Computed values

formula & symmetry & theory & result \\
\hline
Ta5Ge3B & P63/mcm & r²SCAN+rVV10 & plasma frequency anisotropy ω$_p$,mid/ω$_p$,max along the principal axes 0.80; solar absorptance of a flat surface 41 %; luminous transmittance in daylight (10 nm film) 22 %; −ε$_1$/ε$_2$ at 633 nm 0.00; power reflection coefficient at 633 nm 56 %; reflectance contrast between polarisations at 633 nm 9 points \\
hexagonal tungsten carbide & - & r2SCAN & plasma frequency anisotropy ω$_p$,mid/ω$_p$,max along the principal axes 1; solar absorptance of a flat surface 57 %; luminous transmittance in daylight (200 nm film) 0.00 %; −ε$_1$/ε$_2$ at 555 nm 0.00; power reflection coefficient at 555 nm 44 %; reflectance contrast between polarisations at 555 nm 4 points \\
Ta11W5 & Pm & r²SCAN+rVV10 & plasma frequency anisotropy ω$_p$,mid/ω$_p$,max along the principal axes 0.99; solar absorptance of a flat surface 35 %; luminous transmittance in daylight (10 nm film) 25 %; −ε$_1$/ε$_2$ at 1064 nm 2.61; power reflection coefficient at 1064 nm 89 %; reflectance contrast between polarisations at 1064 nm 1 points \\
scandium cobalt germanide (Sc$_4$Co$_4$Ge$_7$) & No. 139 & r2SCAN & plasma frequency anisotropy ω$_p$,mid/ω$_p$,max along the principal axes 0.62; solar absorptance of a flat surface 47 %; luminous transmittance in daylight (10 nm film) 28 %; −ε$_1$/ε$_2$ at 633 nm 0.00; power reflection coefficient at 633 nm 46 %; reflectance contrast between polarisations at 633 nm 4 points \\
kappa-FeMo$_4$Hf$_9$ & - & r2SCAN & plasma frequency anisotropy ω$_p$,mid/ω$_p$,max along the principal axes 0.69; solar absorptance of a flat surface 39 %; luminous transmittance in daylight (200 nm film) 0.00 %; −ε$_1$/ε$_2$ at 555 nm 0.05; power reflection coefficient at 555 nm 57 %; reflectance contrast between polarisations at 555 nm 5 points \\
SrMg5In2 & Immm & r2SCAN & plasma frequency anisotropy ω$_p$,mid/ω$_p$,max along the principal axes 0.99; solar absorptance of a flat surface 35 %; luminous transmittance in daylight (10 nm film) 17 %; −ε$_1$/ε$_2$ at 633 nm 0.37; power reflection coefficient at 633 nm 67 %; reflectance contrast between polarisations at 633 nm 6 points \\
antiperovskite AlLa$_3$N & No. 221 & r2SCAN & plasma frequency anisotropy ω$_p$,mid/ω$_p$,max along the principal axes 1; solar absorptance of a flat surface 45 %; luminous transmittance in daylight (10 nm film) 32 %; −ε$_1$/ε$_2$ at 633 nm 0.48; power reflection coefficient at 633 nm 62 %; reflectance contrast between polarisations at 633 nm 0 points \\
C54 titanium disilicide & No. 70 & r2SCAN & plasma frequency anisotropy ω$_p$,mid/ω$_p$,max along the principal axes 0.99; solar absorptance of a flat surface 46 %; luminous transmittance in daylight (10 nm film) 23 %; −ε$_1$/ε$_2$ at 633 nm 0.00; power reflection coefficient at 633 nm 49 %; reflectance contrast between polarisations at 633 nm 1 points \\
D022-Ga$_3$Ti & - & r2SCAN & plasma frequency anisotropy ω$_p$,mid/ω$_p$,max along the principal axes 1; solar absorptance of a flat surface 46 %; luminous transmittance in daylight (10 nm film) 15 %; −ε$_1$/ε$_2$ at 633 nm 0.00; power reflection coefficient at 633 nm 51 %; reflectance contrast between polarisations at 633 nm 4 points \\
holmium iridium silicide (HoIrSi$_2$) & No. 63 & r2SCAN & plasma frequency anisotropy ω$_p$,mid/ω$_p$,max along the principal axes 0.93; solar absorptance of a flat surface 40 %; luminous transmittance in daylight (200 nm film) 0.00 %; −ε$_1$/ε$_2$ at 555 nm 0.26; power reflection coefficient at 555 nm 57 %; reflectance contrast between polarisations at 555 nm 18 points \\
holmium aluminum germanide (HoAlGe) & No. 63 & r2SCAN & plasma frequency anisotropy ω$_p$,mid/ω$_p$,max along the principal axes 0.87; solar absorptance of a flat surface 45 %; luminous transmittance in daylight (10 nm film) 21 %; −ε$_1$/ε$_2$ at 633 nm 0.00; power reflection coefficient at 633 nm 56 %; reflectance contrast between polarisations at 633 nm 10 points \\
bismuth scandium telluride (BiSc$_4$Te$_3$) & No. 139 & r²SCAN+rVV10 & plasma frequency anisotropy ω$_p$,mid/ω$_p$,max along the principal axes 1; solar absorptance of a flat surface 57 %; luminous transmittance in daylight (10 nm film) 52 %; −ε$_1$/ε$_2$ at 633 nm 0.00; power reflection coefficient at 633 nm 27 %; reflectance contrast between polarisations at 633 nm 1 points \\
Ti5Si3C & P63/mcm & r2SCAN & plasma frequency anisotropy ω$_p$,mid/ω$_p$,max along the principal axes 0.66; solar absorptance of a flat surface 47 %; luminous transmittance in daylight (10 nm film) 21 %; −ε$_1$/ε$_2$ at 633 nm 0.00; power reflection coefficient at 633 nm 50 %; reflectance contrast between polarisations at 633 nm 5 points \\
ScNi4Zn & F-43m & r2SCAN & plasma frequency anisotropy ω$_p$,mid/ω$_p$,max along the principal axes 1; solar absorptance of a flat surface 35 %; luminous transmittance in daylight (10 nm film) 29 %; −ε$_1$/ε$_2$ at 633 nm 0.92; power reflection coefficient at 633 nm 72 %; reflectance contrast between polarisations at 633 nm 0 points \\
half-Heusler NbCoSb & F-43m & r2SCAN & plasma frequency anisotropy ω$_p$,mid/ω$_p$,max along the principal axes 1; solar absorptance of a flat surface 53 %; luminous transmittance in daylight (200 nm film) 0.00 %; −ε$_1$/ε$_2$ at 555 nm 0.00; power reflection coefficient at 555 nm 58 %; reflectance contrast between polarisations at 555 nm 0 points \\
intermetallic DyTh$_3$Pd$_{12}$ & No. 164 & r2SCAN & plasma frequency anisotropy ω$_p$,mid/ω$_p$,max along the principal axes 1; solar absorptance of a flat surface 53 %; luminous transmittance in daylight (10 nm film) 21 %; −ε$_1$/ε$_2$ at 633 nm 0.00; power reflection coefficient at 633 nm 46 %; reflectance contrast between polarisations at 633 nm 11 points \\
312 MAX phase Ti$_3$GeC$_2$ & - & r2SCAN & plasma frequency anisotropy ω$_p$,mid/ω$_p$,max along the principal axes 1; solar absorptance of a flat surface 46 %; luminous transmittance in daylight (200 nm film) 0.00 %; −ε$_1$/ε$_2$ at 555 nm 0.00; power reflection coefficient at 555 nm 50 %; reflectance contrast between polarisations at 555 nm 2 points \\
GeNbTe$_6$ & No. 12 & r²SCAN+rVV10 & plasma frequency anisotropy ω$_p$,mid/ω$_p$,max along the principal axes 0.94; solar absorptance of a flat surface 51 %; luminous transmittance in daylight (200 nm film) 0.00 %; −ε$_1$/ε$_2$ at 555 nm 0.00; power reflection coefficient at 555 nm 46 %; reflectance contrast between polarisations at 555 nm 16 points \\
yttrium rhodium phosphide (YRh$_6$P$_4$) & No. 174 & r2SCAN & plasma frequency anisotropy ω$_p$,mid/ω$_p$,max along the principal axes 0.52; solar absorptance of a flat surface 49 %; luminous transmittance in daylight (10 nm film) 20 %; −ε$_1$/ε$_2$ at 633 nm 0.00; power reflection coefficient at 633 nm 49 %; reflectance contrast between polarisations at 633 nm 4 points \\
scandium rhodium phosphide (Sc$_3$Rh$_7$P$_4$) & No. 12 & r²SCAN+rVV10 & plasma frequency anisotropy ω$_p$,mid/ω$_p$,max along the principal axes 0.82; solar absorptance of a flat surface 46 %; luminous transmittance in daylight (10 nm film) 21 %; −ε$_1$/ε$_2$ at 633 nm 0.00; power reflection coefficient at 633 nm 52 %; reflectance contrast between polarisations at 633 nm 1 points \\
hafnium telluride (Hf$_2$Te) & No. 12 & r2SCAN & plasma frequency anisotropy ω$_p$,mid/ω$_p$,max along the principal axes 0.60; solar absorptance of a flat surface 51 %; luminous transmittance in daylight (10 nm film) 29 %; −ε$_1$/ε$_2$ at 633 nm 0.00; power reflection coefficient at 633 nm 44 %; reflectance contrast between polarisations at 633 nm 4 points \\
intermetallic Nd$_6$Zn$_5$ & No. 71 & r2SCAN & plasma frequency anisotropy ω$_p$,mid/ω$_p$,max along the principal axes 0.98; solar absorptance of a flat surface 42 %; luminous transmittance in daylight (10 nm film) 24 %; −ε$_1$/ε$_2$ at 633 nm 0.01; power reflection coefficient at 633 nm 55 %; reflectance contrast between polarisations at 633 nm 1 points \\
ordered Ta$_{0.25}$Nb$_{0.75}$C & No. 65 & r2SCAN & plasma frequency anisotropy ω$_p$,mid/ω$_p$,max along the principal axes 0.98; solar absorptance of a flat surface 36 %; luminous transmittance in daylight (10 nm film) 43 %; −ε$_1$/ε$_2$ at 633 nm 0.42; power reflection coefficient at 633 nm 53 %; reflectance contrast between polarisations at 633 nm 1 points \\
intermetallic SrMg$_3$Ga$_2$ & No. 191 & r2SCAN & plasma frequency anisotropy ω$_p$,mid/ω$_p$,max along the principal axes 0.85; solar absorptance of a flat surface 29 %; −ε$_1$/ε$_2$ at 1064 nm 0.60; power reflection coefficient at 1064 nm 75 %; reflectance contrast between polarisations at 1064 nm 6 points \\
rhombohedral nickel carbide & - & r2SCAN & plasma frequency anisotropy ω$_p$,mid/ω$_p$,max along the principal axes 0.82; solar absorptance of a flat surface 43 %; luminous transmittance in daylight (200 nm film) 0.00 %; −ε$_1$/ε$_2$ at 555 nm 0.00; power reflection coefficient at 555 nm 48 %; reflectance contrast between polarisations at 555 nm 6 points \\
intermetallic CaAu$_6$Bi$_2$ & No. 156 & r²SCAN+rVV10 & plasma frequency anisotropy ω$_p$,mid/ω$_p$,max along the principal axes 1; solar absorptance of a flat surface 41 %; luminous transmittance in daylight (10 nm film) 16 %; −ε$_1$/ε$_2$ at 1550 nm 0.00; power reflection coefficient at 1550 nm 62 %; reflectance contrast between polarisations at 1550 nm 0 points \\
NdIrSi3 & I4mm & r2SCAN & plasma frequency anisotropy ω$_p$,mid/ω$_p$,max along the principal axes 1; solar absorptance of a flat surface 44 %; luminous transmittance in daylight (200 nm film) 0.00 %; −ε$_1$/ε$_2$ at 555 nm 0.00; power reflection coefficient at 555 nm 53 %; reflectance contrast between polarisations at 555 nm 15 points \\
intermetallic Fe$_5$CoGa$_2$ & No. 55 & r2SCAN & plasma frequency anisotropy ω$_p$,mid/ω$_p$,max along the principal axes 1; solar absorptance of a flat surface 35 %; luminous transmittance in daylight (10 nm film) 21 %; −ε$_1$/ε$_2$ at 633 nm 0.40; power reflection coefficient at 633 nm 65 %; reflectance contrast between polarisations at 633 nm 2 points \\
divanadium carbide & No. 162 & r2SCAN & plasma frequency anisotropy ω$_p$,mid/ω$_p$,max along the principal axes 0.80; solar absorptance of a flat surface 42 %; luminous transmittance in daylight (10 nm film) 18 %; −ε$_1$/ε$_2$ at 633 nm 0.00; power reflection coefficient at 633 nm 58 %; reflectance contrast between polarisations at 633 nm 2 points \\
DyNi2In & Pmma, No. 51 & r²SCAN+rVV10 & plasma frequency anisotropy ω$_p$,mid/ω$_p$,max along the principal axes 0.95; solar absorptance of a flat surface 39 %; luminous transmittance in daylight (200 nm film) 0.00 %; −ε$_1$/ε$_2$ at 555 nm 0.14; power reflection coefficient at 555 nm 54 %; reflectance contrast between polarisations at 555 nm 8 points \\
YZrB4 & P6/mmm & r2SCAN & plasma frequency anisotropy ω$_p$,mid/ω$_p$,max along the principal axes 1; solar absorptance of a flat surface 51 %; luminous transmittance in daylight (10 nm film) 30 %; −ε$_1$/ε$_2$ at 633 nm 0.00; power reflection coefficient at 633 nm 39 %; reflectance contrast between polarisations at 633 nm 5 points \\
hafnium zirconium carbide (HfZr$_4$C$_4$) & No. 87 & r2SCAN & plasma frequency anisotropy ω$_p$,mid/ω$_p$,max along the principal axes 0.99; solar absorptance of a flat surface 53 %; luminous transmittance in daylight (10 nm film) 30 %; −ε$_1$/ε$_2$ at 633 nm 0.00; power reflection coefficient at 633 nm 45 %; reflectance contrast between polarisations at 633 nm 11 points \\